Simulation summary

Within PBEsol, Mg2CdPb (space group F-43m) (using the Li2CdPb cell parameters) is found to have a density of states within about 0.2 eV of the Fermi level of 0.366 states/eV per atom.